Computed values

r2SCAN on HSE06 geometries gives the point defect Re_i in diamond cubic silicon (space group Fd-3m, cubic) (charge -1, spin 1, about Td symmetry, nucleus: Si with 4 Si at 2.35 to 2.36 Å, 5.94 Å from the atom with the most spin, mean of 12 alike) (remark: sensitive to the k-mesh) a spin density integrated over the atom's Voronoi cell of 0.013 electrons.